Simulation summary

Sc2Pd (P-62m) | DFT (r2SCAN) | states at the Fermi level 1.19 per eV per atom
Ti2TaRh3 (P2/m) | DFT (r2SCAN) | states at the Fermi level 0.87 per eV per atom
MnPdRhSe4 (Cm) | DFT (r2SCAN) | states at the Fermi level 0.31 per eV per atom
CaRh6GeAs3 (P-6m2) | DFT (r2SCAN) | states at the Fermi level 0.44 per eV per atom
NiPd3Cu4 (P4/mmm) | DFT (r2SCAN) | states at the Fermi level 0.51 per eV per atom
CoNiCuGa (F-43m) | DFT (r2SCAN) | states at the Fermi level 0.40 per eV per atom
Cu2Au4AlSn (R-3m) | DFT (r2SCAN) | states at the Fermi level 0.25 per eV per atom
Ti4Ni4Ge7 (I4/mmm) | DFT (r2SCAN) | states at the Fermi level 0.54 per eV per atom
HfTiZn3 (Cmcm) | DFT (r2SCAN) | states at the Fermi level 0.63 per eV per atom
Gd3Co (Pnma) | DFT (r2SCAN) | states at the Fermi level 0.72 per eV per atom
Mo2Ni3Pt4 (C2/m) | DFT (r2SCAN) | states at the Fermi level 0.57 per eV per atom
Sr2Pt2Sn (Immm) | DFT (r2SCAN) | states at the Fermi level 0.53 per eV per atom